Simulation summary

Compound  Symmetry  Case  Functional  Result
K₂HfMo₃Se₆S₂  P6̄m2  -  r2SCAN+rVV10  calculated minimum direct energy gap 1.29 eV
Sc₂ZrN₃  P6₃/mmc  -  r2SCAN meta-GGA  bulk elastic modulus 228 GPa
Ti₉Si₁₂Se₂S  F222  -  r2SCAN meta-GGA  formation energy -0.76 eV atom⁻¹
LiAu3  I4/mmm  -  r2SCAN meta-GGA  bulk elastic modulus 117 GPa
K2Nb3S6  P63/mcm  -  r2SCAN meta-GGA  total magnetic moment per atom 0.00 μB/atom
IrPt3Si2  I-42d  (102) surface  r2SCAN meta-GGA  work function 5.14 eV
wurtzite BeSe  P63mc  -  r2SCAN meta-GGA  formation energy -0.93 eV atom⁻¹
Be₄Al₂O₇  C222₁  -  r2SCAN meta-GGA  total magnetic moment per atom 0.00 μB/atom
Rb4Si5O12  P-4  -  HSE06 hybrid DFT  calculated bandgap energy 5.99 eV
PdTe15S7O52(SO4)  P1  -  HSE06 hybrid DFT  calculated bandgap energy 2.68 eV
TiWO₂(PO₄)₂  P2₁  -  r2SCAN+U  mass density 3.99 g cm⁻³; energy relative to the most stable decomposition products 29 meV atom⁻¹
Pt₂CuB  Pnma  -  r2SCAN meta-GGA  mass density 15.46 g cm⁻³; energy relative to the most stable decomposition products 16 meV atom⁻¹; atomization energy per atom 5.58 eV atom⁻¹; density of states at the Fermi energy 0.10 per eV per atom
Ca12TcIr11  P-31m  -  r2SCAN meta-GGA  bulk elastic modulus 82 GPa
NiPb  P4/nmm  -  r2SCAN meta-GGA  mass density 10.49 g cm⁻³; energy relative to the most stable decomposition products 231 meV atom⁻¹; atomization energy per atom 3.50 eV atom⁻¹; density of states at the Fermi energy 0.74 per eV per atom
Sc₆Hf(CN₂)₂N₆  C2/m  -  r2SCAN meta-GGA  bulk elastic modulus 147 GPa
AgCdBeAlS₄  Pc  -  r2SCAN+rVV10  total magnetic moment per atom 0.00 μB/atom